With DFT-r2SCAN, we obtain for Au-197 Mossbauer data on Au$_{4}$In$_{9}$La$_{11}$ (Cmmm, no. 65) a ΔE$_{Q}$(Au) of 3.04 mm/s, an EFG tensor eigenvalue V$_{zz}$ for Au of 28.3 ×10²¹ V/m² and an asymmetry parameter η of the Au EFG tensor of 0.28.